First-principles data

- tetragonal Mg$_{2}$SnSiN$_{4}$ (space group #82), (001)-plane biaxial strain: -4.5%, cell clamped out of plane: G0W0+BSE n(589 nm) with excitonic effects 2.208
- 2H-CuAlO2 (space group P63/mmc), +2.4% uniaxial strain along [11-20], other dimensions held: G0W0+BSE n(589 nm) with excitonic effects 2.623
- monoclinic KLiZn$_{3}$O$_{4}$ (space group #8): G0W0+BSE n(589 nm) with excitonic effects 2.008
- titanite-type CaGe2O5 (space group C2/c): HSE06+BSE n(589 nm) with excitonic effects 1.895
- triclinic HgGe$_{2}$O$_{5}$ (space group #2): G0W0+BSE n(589 nm) with excitonic effects 2.063
- SnBi2ZrO6 (space group R3), +4.5% shear strain between [0001] and [1-100]: HSE06+BSE n(589 nm) with excitonic effects 2.859
- thortveitite-type Mg$_{2}$P$_{2}$O$_{7}$: HSE06+BSE n(589 nm) with excitonic effects 1.669 [experiment: Mg2P2O7 (P21/c): refractive index 1.602]